1. cubic Zn3MgSe4 (space group P-43m), point defect Ta_i, alloy with an ordered atomic arrangement: HSE06 (remark: a lower state may be missing; spin-orbit coupling matters here, and is left out; less sure for a partly filled d or f shell; the host's gap may be too narrow; this method missed its lab check) transition level above valence band (+3/+2) 0.54 eV, transition level below conduction band (+3/+2) 2.10 eV, transition level above valence band (+2/+1) 2.08 eV, transition level below conduction band (+2/+1) 0.56 eV
2. hafnium zirconate (HfZrO4) (space group P-1), point defect Ca_Zr, alloy with an ordered atomic arrangement: r2SCAN with HSE06 band edges + a polaron self-interaction correction (remark: a charge may not be stable; the host's gap may be too narrow; the carriers probably lie mostly on the host's atoms) transition level above valence band (0/-1) 1.03 eV, transition level below conduction band (0/-1) 4.35 eV, transition level above valence band (-1/-2) 1.18 eV, transition level below conduction band (-1/-2) 4.20 eV
3. wurtzite GaN (space group P63mc), Be on Ga's site next to Mg on Ga's site, net spin 1 μB at charge +1 and 0 μB at charge 0: r2SCAN (remark: one charge is never the lowest (negative U); the spin is unsure; one charge would lose its carrier to a band; this method missed its lab check) transition level above valence band (+1/0) -0.10 eV, transition level below conduction band (+1/0) 2.47 eV
4. GaAlSb2 (space group P-4m2), C on Al's site, an ordered alloy: DD-RSH-CAM (remark: spin-orbit coupling matters here, and is left out; this method missed its lab check) transition level above valence band (+1/0) 0.64 eV, transition level below conduction band (+1/0) 0.52 eV, transition level above valence band (0/-1) 0.95 eV, transition level below conduction band (0/-1) 0.21 eV
5. an extra Ni atom in amorphous InGaZnO4, mean over cells' lowest sites: HSE06 on r2SCAN geometries (remark: not checked against measurements; a learned potential made the glass) transition level above valence band (+3/+2) 0.66 eV
6. lead atom replacing molybdenum in a free-standing 2H-MoS2 monolayer: r2SCAN+rVV10 (remark: the same atoms are lower as another defect; such values missed their lab check) transition level above valence band (+1/0) 0.18 eV, transition level below conduction band (+1/0) 1.59 eV, transition level relative to the vacuum level (+1/0) -5.98 eV, transition level above valence band (0/-1) 1.01 eV, transition level below conduction band (0/-1) 0.75 eV, transition level relative to the vacuum level (0/-1) -5.15 eV
7. In interstitial in hydrogenated amorphous silicon carbonitride (a-SiCN:H, 21 at.% H), mean of per-cell minimum-energy sites: DD-PBE0 on r2SCAN geometries (remark: not checked against measurements; the glass is a bond-switching model; the guest binds to a flaw of the glass in some cells) transition level above valence band (+3/+1) 0.98 eV
8. anatase TiO2 (space group I41/amd), vacancy of Ti, net spin 1 μB at charge -1 and 0 μB at charge -2, in a metastable form at charge -1: DD-r2SCAN (remark: one charge is never the lowest (negative U)) transition level above valence band (-1/-2) 1.96 eV, transition level below conduction band (-1/-2) 2.01 eV
9. orthorhombic diantimony triselenide (space group Pnma), point defect Mg_i: r2SCAN+rVV10 with HSE06 band edges (remark: a lower state may be missing) transition level above valence band (+2/0) 1.02 eV, transition level below conduction band (+2/0) 0.40 eV
10. orthorhombic lead(II) zirconate, point defect Zn_Pb, 4-fold oxygen-coordinated 4g site, mean bond distance 2.50 Å: r2SCAN with HSE06 band edges (remark: may be too deep; the host's gap is unsure) transition level above valence band (0/-2) 3.24 eV, transition level below conduction band (0/-2) 0.62 eV
11. gallium monoarsenide (GaAs), O_As-Sn_Ga complex, lowest-energy configuration for each charge state: DD-r2SCAN (remark: the pair may not be bound) transition level above valence band (+2/0) 0.17 eV, pressure coefficient of the transition level's height above the valence band (+2/0) -34 meV/GPa, pressure coefficient of the transition level's depth below the conduction band (+2/0) 148 meV/GPa
12. additional nickel atom in an amorphous SiOCN matrix containing 11% hydrogen, mean of per-cell minimum-energy sites: r2SCAN (remark: not checked against measurements; the glass is a bond-switching model) transition level above valence band (+2/+1) 0.54 eV, transition level above valence band (+1/0) 1.21 eV, transition level above valence band (0/-1) 3.65 eV
13. corundum-type gallium sesquioxide, point defect Pt_i: HSE06 (remark: a lower state may be missing; spin-orbit coupling matters here, and is left out; less sure for a partly filled d or f shell; the host's gap may be too narrow; the guest may have taken a host atom's site; this method missed its lab check) transition level above valence band (+4/+2) 2.63 eV, transition level below conduction band (+4/+2) 2.01 eV
14. 4H-carborundum, Mg_Si-O_C complex, lowest-energy configuration for each charge state: HSE06 (remark: not checked against measurements) transition level above valence band (+1/0) 0.36 eV, pressure coefficient of the transition level's height above the valence band (+1/0) 0 meV/GPa, pressure coefficient of the transition level's depth below the conduction band (+1/0) 2 meV/GPa
15. hafnon (hafnium(IV) silicate), point defect Re_Hf: r2SCAN with HSE06 band edges (remark: spin-orbit coupling matters here, and is left out; less sure for a partly filled d or f shell; the host's gap may be too narrow) transition level above valence band (+3/+2) 0.99 eV, transition level below conduction band (+3/+2) 6.26 eV, transition level above valence band (+2/+1) 2.09 eV, transition level below conduction band (+2/+1) 5.15 eV, transition level above valence band (+1/0) 3.14 eV, transition level below conduction band (+1/0) 4.10 eV
16. alpha-aluminum(III) oxide (space group R-3c), point defect As_O: DD-RSH-CAM (remark: the host's gap may be too wide; this method missed its lab check) transition level above valence band (+5/+4) 3.42 eV, transition level below conduction band (+5/+4) 6.57 eV, transition level above valence band (+4/+3) 4.25 eV, transition level below conduction band (+4/+3) 5.74 eV